First-principles data

At the r²SCAN level, C15 Co₂Zr shows a theoretical band gap of 0.00 eV.
At the vdW-DF3-opt2 level, rhombohedral La₃Te₂Br₂ (space group #166) shows a theoretical band gap of 0.00 eV.